First-principles data

thermal ALD of Rh on Rh(111) from Rh(CH2CHCHCH2)Cp, then CH3OH, doses: 10 Pa for 2 s then 100 Pa for 10 s, with 5 s purges
functional: a mean-field microkinetic model on optB88-vdW//rev-vdW-DF2 (worse than guessing on published processes)
remark: this model missed its lab check; the precursor already loosens a ligand as it lands; the model has no sink for the precursor's carbon, so any that stays limits growth; no growth of Rh, with solid C favoured; that may be false, as this functional puts deposition too far uphill; not yet steady
net Rh GPC at 100 °C: 0.010 atoms/nm²